ZnSr(0 0 1) in Pnma, 9.3 Å thin film
functional: r²SCAN
work function φ: 2.65 eV

PtZr2Ge2(1 0 0) in P4/mbm, 13.1 Å thin film
functional: GGA-PBEsol
work function φ: 3.62 eV

LuPtAl in Pnma, (100) surface, 10.0 Å film
functional: HSEsol+SOC
work function φ: 3.00 eV

W3TiN4(1 0 0) in Imm2, 4.3 Å thin film
functional: GGA-PBEsol
work function φ: 4.20 eV

Ti2Fe in I4/mmm, (001) surface, 9.4 Å film
functional: GGA-PBEsol
work function φ: 3.92 eV

SbGaSe2Te, bromine at the selenium position (2-fold site) in a sheet, on 1 of 8 sublattice sites
functional: r²SCAN
remark: doubtful
work function φ: 4.84 eV

Al2VTi3N2(11-20) in P3m1, 5.9 Å thin film
functional: GGA-PBEsol
work function φ: 3.46 eV

NiCoFe, slab model of the (001) surface, approximately 11 Å thick, indexed in the ordered unit cell, with Mn on the outermost Fe sites
functional: r²SCAN
work function φ: 3.89 eV

FeMn2As(1 1 0) in F-43m, 6.0 Å thin film
functional: HSE06
remark: doubtful
work function φ: 4.20 eV

ZnPt4Co(1 1 0) in P4/mmm, 5.8 Å thin film
functional: GGA-PBEsol
work function φ: 5.38 eV

Y2NBi, slab model of the (100) surface, approximately 11 Å thick, indexed in the ordered unit cell, with Al on the outermost Y sites
functional: HSE06
work function φ: 3.75 eV

Y2CuSe in Cmcm, (100) surface, 3.9 Å film
functional: HSE06
work function φ: 2.84 eV

AlPtLaSi2(1 0 0) in I4mm, 8.7 Å thin film
functional: GGA-PBEsol
work function φ: 4.09 eV

Sn4Co(0 0 1) in I4_1/acd, 11.5 Å thin film
functional: LDA
work function φ: 4.69 eV

Ba5Sr2, (11-20) film, about 10 Å thick ({110} on the underlying cubic axes), with La for the outermost Ba
functional: r²SCAN
work function φ: 2.77 eV

SbP in P-1, 2D form, 1-layer-thick film
functional: HISS+SOC
remark: doubtful
work function φ: 4.62 eV

PtCu2Al in F-43m, (110) surface, 4.2 Å film
functional: r²SCAN
work function φ: 4.77 eV

RhSr2(1 1 0) in Fm-3m, 10.2 Å thin film
functional: HISS
work function φ: 2.75 eV

Al6IrSi2(10-10) in P-62m, 5.8 Å thin film
functional: r²SCAN+SOC
work function φ: 4.12 eV

PdPtTe3S, copper at the platinum position in a sheet, on 1 of 4 sublattice sites
functional: vdW-DF-cx
remark: doubtful
work function φ: 4.67 eV

Ni2TaHf3(1 1 0) in Fmm2, 8.8 Å thin film
functional: r²SCAN
work function φ: 3.93 eV

Cu2Ni3(10-11) in R-3m, 4.3 Å thin film
functional: optB88-vdW
work function φ: 4.77 eV

PdK2S2(1 0 0) in Immm, 5.4 Å thin film
functional: r²SCAN+D3(BJ)
remark: doubtful
work function φ: 2.71 eV

ZnCu3Ca2(10-10) in P6_3/mmc, 4.6 Å thin film
functional: GGA-PBEsol
work function φ: 2.62 eV

Ni2PdCoFe2, slab model of the (100) surface, approximately 11 Å thick, indexed in the ordered unit cell, with Mn on the outermost Ni sites
functional: GGA-PBEsol
work function φ: 4.01 eV

Pd2Cr2C, slab model of the (10-11) surface, approximately 7 Å thick, indexed in the ordered unit cell, with Ti on the outermost Cr sites
functional: GGA-PBEsol
work function φ: 4.01 eV

AgPd3Hf2(1 1 0) in P4mm, 7.3 Å thin film
functional: r²SCAN
work function φ: 4.24 eV

Sn3Y4La2O2(1 0 1) in I4/mmm, 13.7 Å thin film
functional: HSE06
work function φ: 2.64 eV

GaZn2Hf2(1 0 0) in Cmmm, 10.5 Å thin film
functional: SCAN+rVV10
work function φ: 4.57 eV

Fe4Pd4Ni5, (100) film, about 9 Å thick (on the ordered crystal's own axes), with Mn for the outermost Fe
functional: HISS
remark: doubtful: the cells may be in different spin or electronic states, so their differences needn't come from the stated change
work function φ: 4.00 eV

AgBaF6(0 1 0) in C2/m, 11.5 Å thin film
functional: r²SCAN
work function φ: 7.94 eV

Zr4NiGa in I422, (100) surface, 10.0 Å film
functional: GGA-PBEsol
work function φ: 3.23 eV